First-principles data

[DFT-PBEsol] α-cristobalite SiO2(101) with 4.9 single silanols per nm², band of the bend of OH bonded to Si (mixed with the Si-O stretch of OH bonded to Si; one mode per cell) at the reacting site after the step O-HfCl3* + H2S → O-HfCl2(SH)* + HCl (earlier: HfCl4 binds at O-H and loses Cl as HCl), 1.6 nm² cell (remark: not checked against measurements; the product may have lower forms; rough, from few k-points): IIR per cell (in-plane, x + y) = 120 km/mol